Calculated properties

Crystal & Space group & System & Method & Remark & Hole effective mass (harmonic mean over directions) [m_0] \\
\hline
monoclinic Mg2GeSiN4 & Pc & - & revPBE+D3 & - & 1.691 \\
tetragonal MgZnCl4 & P-4m2 & [110] axis strained uniaxially by -2% & LAK & doubtful & 1.840 \\